Computed values

r2SCAN+rVV10 predicts that P6/mmm YSi2(11-20) on Fm-3m Co2MnSi(111) has a work of interfacial separation of 4.30 J m-2, a minimum atom–atom distance between film and substrate of 2.22 Å and a contact potential difference of -0.14 eV.
r2SCAN+rVV10 predicts that calcium metaantimonate (11-20) with a neodymium hexaboride (111) overlayer has a minimum atom–atom distance between film and substrate of 1.39 Å and an interface dipole barrier of -1.13 eV.
r²SCAN predicts that the interface between scandium dodecaboride and indium arsenide (100) has an areal energy density of the interface of 1.57 J m-2.
r2SCAN+rVV10 with HSE06 band edges predicts that magnesium germanium phosphide (101) with a nickel monoaluminide (110) overlayer (remark: this method failed a lab check: a barrier's change between two metals on one substrate) has an n-type barrier height of 0.87 eV and a p-type barrier height of 1.21 eV.
r²SCAN gives Ti4P3 on 6H-SiC(0001) an areal energy density of the interface of 2.01 J m-2.
HSE gives substitutional B on the Ge site at the NiGe(101)/Ge(111) interface (1.79 x 10^14 cm^-2) (remark: an idealized interface; the same calculation in r2SCAN failed its lab check) a ΔE$_{seg}$ (bulk Ge → interface) of -0.56 eV, a ΔE$_{seg}$ (NiGe bulk → interface) of -0.81 eV and an E(impurity in NiGe) − E(impurity in Ge) of 0.25 eV.
HSE predicts that substitutional N on Ge or Si sites at the Si$_{0.75}$Ge$_{0.25}$/Si(110) interface (1.19 x 10^14 cm^-2) (remark: another sort of site lies lower; the alloy is an ordered stand-in) has a ΔE vs. main interface site (Si site, Si interior) of 0.18 eV, an energy of the Ge-site substitutional defect in the first atomic layer on the Si$_{0.75}$Ge$_{0.25}$ side, relative to the primary interface site of 0.00 eV, an energy at an interstitial site in the interface with respect to the main interfacial site of -0.31 eV, a substitutional impurity energy on the germanium site in the second atomic plane of Si$_{0.75}$Ge$_{0.25}$, referenced to the principal interface site of 0.00 eV and an E(Ge site, bulk Si$_{0.75}$Ge$_{0.25}$) − E(main interface site) of -0.04 eV.
r²SCAN predicts that the interface between NbPt$_2$ and gallium phosphide (110) has an areal energy density of the interface of 1.08 J m-2.
r2SCAN+rVV10 with HSE06 band edges gives P42/nmc ZrO2(100) on Fm-3m Li2Te(110) a VBO (ZrO$_2$ relative to Li$_2$Te) of -3.07 eV and a CBO (ZrO$_2$ relative to Li$_2$Te) of -0.30 eV.
r²SCAN gives the interface between sodium and zinc oxide (10-10) an areal energy density of the interface of -0.76 J m-2.
r2SCAN+rVV10 gives gadolinium tantalate (11-1) with a hexagonal cadmium sulfide (11-20) overlayer a work of interfacial separation of 0.57 J m-2, a minimum atom–atom distance between film and substrate of 2.30 Å and an interface dipole barrier of 0.36 eV.
r2SCAN+rVV10 with HSE06 band edges gives indium phosphate (010) with a NbRu (110) overlayer (remark: this method failed a lab check: a barrier's change between two metals on one substrate) an n-type barrier height of 2.00 eV and a p-type barrier height of 2.52 eV.